With RPBE, we obtain for F segregant at the N-terminated Cu(111)/WC-type TaN(0001) coincidence interface (one solute atom per 0.66 nm², matched at 4:3 surface cells, rotated by 30°, TaN strained by -0.6% and -0.6%) (remark: the same calculation in r2SCAN missed its lab check; an idealized interface, with no sites tried inside the TaN; the fracture surfaces are metastable) a Rice-Wang change in the work of separation per solute atom (negative if embrittling) (solute on the TaN fracture surface) of -4.24 eV.
With r2SCAN+rVV10, we obtain for the reaction Zr(HCOO)3* + F* → Zr vacancy + ZrF(HCOO)3(g) at a top Zr atom (originally bonded to 6 F) on (-111)-oriented β-ZrF4 surface (1.80 nm² cell) (remark: not checked against measurements) a desorption energy of the etch product of 3.25 eV.
With rev-vdW-DF2 with HSE06 band edges, we obtain for a substitutional bromine impurity at the oxygen site in O3W (P21/c) (on the 4e site with 2 W neighbours at a mean 1.97 Å, with the pure elements as reservoirs) (remark: not checked against measurements) a formation energy with Fermi level in mid gap of 2.20 eV and a most stable charge with Fermi level in mid gap of 1 e.
Calculations on the aqueous cleavage of the Si-Si bond of SiH(OSiH3)2-SiH3 (a cluster model of silicon's native oxide) by OH⁻ (3 further explicit waters, etchant at 1 mol/L, associative path) with r2SCAN-D4/SMD//B3LYP-D4 (remark: this method missed its lab check) yield a Gibbs energy of the first transition state relative to the separated reactants (Si-O forms and H transfer, 25 °C) of 31.1 kJ/mol.